DFT results

diamond cubic Si (Fd-3m), Be on Si's site, charge -1, spin 1/2, about Cs symmetry, nucleus: Be with 4 Si at 2.20 to 2.33 Å, part of the defect, 2.33 Å from the atom with the most spin; HSE06 (remark: probably depends on the cell's size); ⁹Be hyperfine tensor principal value of least absolute size: 0.33 MHz; intermediate-magnitude principal ⁹Be hyperfine value: 0.40 MHz; ⁹Be hyperfine eigenvalue with the largest magnitude: -5.10 MHz
wurtzite aluminum nitride (P63mc, no. 186), nearest-neighbor Hf_{Al}–Be_{Al} pair, charge -1, spin 1/2, about C1 symmetry, nucleus: Be with 4 N at 1.77 to 1.94 Å, part of the defect, 2.92 Å from the atom with the most spin; HSE06; ⁹Be hyperfine tensor principal value of least absolute size: -0.46 MHz; intermediate-magnitude principal ⁹Be hyperfine value: -0.54 MHz; ⁹Be hyperfine eigenvalue with the largest magnitude: -1.14 MHz
cubic diamond (carbon), nearest-neighbor Sn_{C}–Be_{C} pair, charge +1, spin 1/2, about Cs symmetry, nucleus: Be with 6 C at 1.67 to 1.85 Å and 1 Sn at 2.08 Å, part of the defect, 3.55 Å from the atom with the most spin; HSE06; ⁹Be hyperfine tensor principal value of least absolute size: -0.82 MHz; intermediate-magnitude principal ⁹Be hyperfine value: 1.67 MHz; ⁹Be hyperfine eigenvalue with the largest magnitude: 2.20 MHz
c-boron nitride, nearest-neighbor V_{N}–Be_{B} pair, charge -1, spin 1/2, about Cs symmetry, nucleus: Be with 3 N at 1.67 to 1.70 Å, part of the defect, 2.48 Å from the atom with the most spin; HSE06; ⁹Be hyperfine tensor principal value of least absolute size: 1.50 MHz; intermediate-magnitude principal ⁹Be hyperfine value: 4.28 MHz; ⁹Be hyperfine eigenvalue with the largest magnitude: 4.60 MHz